First-principles data

| formula | space group | system | theory | DOS near EF (about ±0.4 eV) [states/eV per atom] |
|---|---|---|---|---|
| Hf₄ZrTiN₆ | P3 | neutral Nᵢ defect, 36-atom supercell | WC | 0.261 |
| V₆WMo | Amm2 | - | optB88-vdW | 1.301 |